Formula  System  Theory  Remark  Result
unsupported 8-cation-layer HfO2 (112) slab cleaved from the tetragonal P42/nmc phase  indexed on a 3.6 × 3.6 × 5.2 Å cell, with 3 × (O replaced by NH) on each face per 36 Å² cell  PBEsol on r²SCAN+rVV10 geometries  not checked against measurements; the bare film is only metastable  energy of reaction of the bare film with NH3 to release H2O, per O replaced by NH (exothermic if negative) 0.712 eV
isolated slab with 6 metal-atom layers built from bulk ferroelectric Pca21 Hf0.5Zr0.5O2 in the (011) orientation  polar axis c, Hf and Zr in alternate planes, with 1 × (F⁻ added on the positive face and O replaced by F on the negative face) per 37 Å² cell  PBEsol on r²SCAN+rVV10 geometries  not checked against measurements; the bare film is only metastable  per-pair energy of placing charges on the bare film's surfaces by reaction with HF and elimination of H2O (negative means energetically favourable) -3.928 eV